Simulation summary

We ran LDA on Sr4SeTe3 (Cmmm) and found that its hole mass (harmonic mean over directions) is 0.343 m_e, its shear modulus (Hill average) is 25.38 GPa, its Young's modulus (Hill average) is 63.29 GPa, its Poisson's ratio (Hill average) is 0.247 and its longitudinal speed of sound in a polycrystal is 3.855 km/s.

We ran PBEsol on GaAl4As4Sb (Imm2) and found that its hole mass (harmonic mean over directions) is 0.197 m_e, its shear modulus (Hill average) is 37.22 GPa, its Young's modulus (Hill average) is 94.22 GPa, its Poisson's ratio (Hill average) is 0.266 and its Vickers hardness (empirical estimate) is 5.620 GPa.

When CaBe5P4 (P-3m1) is calculated with r2SCAN, the hole mass (harmonic mean over directions) is 0.436 m_e.

When CaYAgTe3 (Cmcm) is calculated with r2SCAN+SOC, the hole mass (harmonic mean over directions) is 0.337 m_e.

When PbCd2SeS2 (Cm) is calculated with rev-vdW-DF2, the hole mass (harmonic mean over directions) is 1.196 m_e.

We ran MGGAC on CsRbIn2O4 (I-4) and found that its hole mass (harmonic mean over directions) is 2.387 m_e.

When Cu2InAlO4 (C2/m) is calculated with PBEsol (remark: doubtful), the hole mass (harmonic mean over directions) is 3.116 m_e.

When Ca4SeTe3 (R3m) is calculated with PBEsol (remark: doubtful), the hole mass (harmonic mean over directions) is 1.765 m_e.